## Sb2Se2Te, neutral Se vacancy (6-fold site) in a sheet, under -1.5% of biaxial strain in its plane, 35-atom cell
WC results
computed max. energy gap near E_F: 0.530 eV
computed energy gap between occupied and unoccupied states: 0.248 eV